DFT results

HSEsol run on SeOCl2 (P21/m), external pressure of 1.5 GPa finished: calculated energy gap = 3.63 eV
DFT (PBEsol) run on PbCd3S4 (Pm), ε_biax = +2.25% in the (001) plane, all other strains zero finished: harmonic average of the effective mass of holes over crystal directions = 0.835 mₑ, E(ε) − E(0) = 8.474 meV atom⁻¹, average in-plane stress (σxx + σyy)/2 (tensile > 0) = 2.399 GPa